First-principles data

| Crystal | Symmetry | Theory | VB1–VB2 splitting [eV] |
|---|---|---|---|
| CsK2GaBr4 | Cmcm, orthorhombic | r2SCAN+rVV10 | 0.00 |
| C4H4B2N20 | P-1, triclinic | r2SCAN+rVV10 | 0.03 |
| Na3Zn2AuO6 | C2/m | DFT (r2SCAN) | 0.00 |
| Ag2CdGeTeSe3 | Cm | r2SCAN+rVV10 | 0.16 |